fcc Pt(100)/cubic Ge(100) interface by r2SCAN+rVV10 => shortest nearest-neighbor distance across the interface 2.49 angstrom, potential step due to the interface dipole 1.22 eV
fcc Cu(111)/hexagonal GaN(0001)A interface, fit 3 by r2SCAN+rVV10 => shortest nearest-neighbor distance across the interface 1.82 angstrom, potential step due to the interface dipole -0.564 eV
rock-salt MgO(100)/hexagonal AlN(10-10) interface by r2SCAN+rVV10 => work of separation per unit area 1.39 J m⁻², shortest nearest-neighbor distance across the interface 1.83 angstrom, potential step due to the interface dipole -1.55 eV
hexagonal AlN(11-20) covered by orthorhombic Pd₇Se₄(100) by r2SCAN+rVV10 with HSE06 band edges (remark: this method failed a lab check: a barrier's change between two metals on one substrate) => φ_Bn 3.38 eV, φ_Bp 2.26 eV
tetragonal Ti₂ReCo₂Be (P4/mmm, no. 123) by DFT (PBEsol) => calculated electronic band gap 0.0 eV
fcc Ag(111)/trigonal MgBr₂(0001) interface by r2SCAN+rVV10 (remark: this method failed a lab check: work of separation) => work of separation per unit area 0.313 J m⁻²
bcc Mo(110)/orthorhombic SrSnO₃(010) interface, fit 3 by r2SCAN+rVV10 => shortest nearest-neighbor distance across the interface 1.98 angstrom, potential step due to the interface dipole 0.904 eV
tetragonal CuMnAs(001)/rock-salt MgO(100) interface by r2SCAN+rVV10 (remark: this method failed a lab check: work of separation) => work of separation per unit area 0.801 J m⁻²